DFT results

r2SCAN gives Mg₃InB₄ (magnesium indium boride) (P-6m2, hexagonal) a shear modulus of 64 GPa and a Young's modulus of 159 GPa. r2SCAN gives Sr₂CeO₄ (strontium cerium oxide) (Pnma, orthorhombic) a shear modulus of 30 GPa and a Young's modulus of 71 GPa. r2SCAN predicts that HfSi2O3N2 (Pbam) has a shear modulus of 103 GPa and a Young's modulus of 266 GPa. r²SCAN+rVV10 gives La₂In₂BiSb₃ (lanthanum indium bismuth antimonide) (Pm, monoclinic) a shear modulus of 33 GPa and a Young's modulus of 83 GPa. r²SCAN+U gives MgV2O6 (C2/c) a shear modulus of 5.4 GPa and a Young's modulus of 13.2 GPa. r²SCAN+U gives Ba₂NiTeO₆ (P-3m1, trigonal) a shear modulus of 66 GPa and a Young's modulus of 167 GPa. r2SCAN gives TaVC₂ (tantalum vanadium carbide) (R-3m, rhombohedral) a shear modulus of 223 GPa and a Young's modulus of 533 GPa. r2SCAN gives ZrTiSi (P-62m) a shear modulus of 89 GPa and a Young's modulus of 222 GPa. r2SCAN gives SrLa₅BiSe₇ (strontium lanthanum bismuth selenide) (P1, triclinic) a shear modulus of 30 GPa and a Young's modulus of 78 GPa. r2SCAN predicts that ScTi2B2N2 (P-3m1) has a shear modulus of 219 GPa and a Young's modulus of 511 GPa. r²SCAN+rVV10 gives Ba4PbBi5 (Pmmm) a shear modulus of 19 GPa and a Young's modulus of 48 GPa. r2SCAN gives Zr₂O (zirconium oxide) (Pnnm, orthorhombic) a shear modulus of 102 GPa and a Young's modulus of 254 GPa. r2SCAN predicts that LiSc₃As₂TeS (P2₁/m, monoclinic) has a shear modulus of 29 GPa and a Young's modulus of 75 GPa. r2SCAN predicts that HfZr₂N₄ (hafnium zirconium nitride) (Imma, orthorhombic) has a shear modulus of 93 GPa and a Young's modulus of 245 GPa. r2SCAN gives Na8Li(CN2)3(N3)3 (Pm-3m) a shear modulus of 17 GPa and a Young's modulus of 44 GPa. r²SCAN+U predicts that ThV(BO₃)₂ (R-3, rhombohedral) has a shear modulus of 46 GPa and a Young's modulus of 124 GPa. r²SCAN+U predicts that Lu₄GeMo₃O₁₄ (R3, rhombohedral) has a shear modulus of 97 GPa and a Young's modulus of 248 GPa. r²SCAN+rVV10 predicts that Cu2TiTe3 (Pmmn) has a shear modulus of 15 GPa and a Young's modulus of 37 GPa. r2SCAN gives Y₄CdMo₃O₁₆ (yttrium cadmium molybdenum oxide) (P2/c, monoclinic) a shear modulus of 43 GPa and a Young's modulus of 113 GPa. r2SCAN gives the Mg-Cu-Ag-In compound Mg₈Cu₂AgIn₃ (P4/mmm, tetragonal) a shear modulus of 24 GPa and a Young's modulus of 64 GPa. r2SCAN predicts that Au2Be3 (Cmcm) has a shear modulus of 38 GPa and a Young's modulus of 105 GPa. r2SCAN predicts that Na₂AgAl₄Si₂ (sodium silver aluminum silicide) (I4/mmm, tetragonal) has a shear modulus of 34 GPa and a Young's modulus of 83 GPa. r²SCAN+rVV10 gives Sn₄SiTe₅ (P1, triclinic) a shear modulus of 24 GPa and a Young's modulus of 57 GPa. r²SCAN+rVV10 predicts that BaCu2GeTe4 (P3121) has a shear modulus of 22 GPa and a Young's modulus of 55 GPa.